Computed values

Formula  Case  Functional  Remark  Change in formation energy at -1% strain under uniaxial stress along [110] in the most favourable orientation (charge -2, Fermi level at the valence band top) [meV]
germanium  Cu(Ge), ground-state configuration in each charge state  HSE  it may have changed its form  -198